Simulation summary

- PtNi₂Si₄ (platinum nickel silicide) [R3̄m, rhombohedral], at 6 GPa: HSE06 density of states within about 0.2 eV of the Fermi level 0.205 states/eV per atom
- MoAu₃ intermetallic [R3̄m, rhombohedral]: LDA density of states within about 0.2 eV of the Fermi level 0.697 states/eV per atom, mean Fermi velocity 5.090 10⁵ m/s
- Rb₂SiH₆ [Fm3̄m, cubic]: LDA energy of formation -0.32 eV per atom
- Mg₂Zn₃S₅ (magnesium zinc sulfide) [R3m, rhombohedral]: r2SCAN+D3(BJ) volume 20.5 Å³ per atom
- BVO₄ [I4₁/amd, tetragonal]: r2SCAN bulk modulus 281 GPa
- ScGe (scandium germanide) [Pnma, orthorhombic]: r2SCAN electron-phonon coupling constant λ 0.243, electrons' mean free path at 300 K 8.787 nm
- SrMg₂N₂ (strontium magnesium nitride) [P3̄m1, trigonal]: PET-OMAD-S (machine-learned potential) volume 14.2 Å³ per atom
- Gd₃MoO₆ (gadolinium molybdenum oxide) [R3̄, rhombohedral]: HSE06 (remark: doubtful: the run may have ended in a false, metastable or unconverged electronic or spin state) calculated band gap 1.67 eV
- Ca₂PtH₄ (calcium platinum hydride) [I4/mmm, tetragonal]: PET-OMat-S (machine-learned potential) bulk modulus 52 GPa
- β-cristobalite-type GeO₂ [I4̄2d, tetragonal], +1.2% uniaxial strain along [001]: HSE06+BSE binding energy of the lowest direct exciton 1.170 eV, energy of the lowest bright exciton 4.840 eV, refractive index at 589 nm with excitons 1.698 [experimental value: unstrained GeO2 (quartz, P3121): refractive index 1.735]
- ZrSnTe (zirconium tin telluride) [P4/nmm, tetragonal]: MS0 energy of formation -0.79 eV per atom
- B₄AsP₃ [Cm, monoclinic]: r2SCAN calculated band gap 1.22 eV
- WNiSi₂ (tungsten nickel silicide) [Cm, monoclinic]: RPA@r2SCAN energy of formation -0.08 eV per atom
- Au₂CuZn intermetallic [P4/mmm, tetragonal]: RPA@r2SCAN energy of formation -0.17 eV per atom
- MgNbCo₂ intermetallic [P4/mmm, tetragonal], on the lattice of MgNbPt2: r2SCAN mean distance to the nearest neighbour 2.661 Å, mean distance from the Co site to its 12 nearest neighbours 2.825 Å
- RaSrSe₂ (radium strontium selenide) [R3̄m, rhombohedral]: PBEsol elastic constant C33 65.41 GPa, elastic constant C44 32.71 GPa, Poisson's ratio (Hill average) 0.257, longitudinal speed of sound in a polycrystal 3.537 km/s, transverse speed of sound in a polycrystal 2.022 km/s, elastic Debye temperature 206.7 K
- Hg2MgSSe2 [P3m1]: PBEsol energy of formation -0.56 eV per atom
- BaTiNiAs2 [I-4m2]: PET-OMat-S (machine-learned potential) elastic constant C44 33.25 GPa, Poisson's ratio (Hill average) 0.288, longitudinal speed of sound in a polycrystal 4.115 km/s, transverse speed of sound in a polycrystal 2.246 km/s, elastic Debye temperature 265.8 K
- NbSrNO₂ [P4mm, tetragonal]: HSE06+BSE binding energy of the lowest direct exciton 0.419 eV, energy of the lowest bright exciton 3.095 eV, refractive index at 589 nm with excitons 2.287
- NaAl₂BiO₆ (sodium aluminum bismuth oxide) [R3, rhombohedral]: PBEsol mean electron mass 0.34 electron masses
- CdZn₂In₂O₆ (cadmium zinc indium oxide) [R3m, rhombohedral], +1.5% biaxial strain in the (11-20) plane: SevenNet-0 (machine-learned potential) energy relative to the unstrained cell 3.067 meV/atom, mean in-plane stress, positive in tension 2.341 GPa
- Y₂HfIn₃ intermetallic [P4/mmm, tetragonal]: HSE06 energy of formation -0.43 eV per atom
- IO₂F [Cc, monoclinic], +2% biaxial strain in the (010) plane: PBEsol+D3(BJ) (remark: doubtful: this method may have relaxed the cell to another structure than the given one) calculated smallest direct gap 1.920 eV
- Zr₂GaAl₃ intermetallic [R3̄m, rhombohedral]: r2SCAN density 5.315 g/cm³, mean distance to the nearest neighbour 2.786 Å, lattice constant a 5.291 Å, lattice constant c 12.88 Å, mean distance from the Zr site to its 16 nearest neighbours 3.130 Å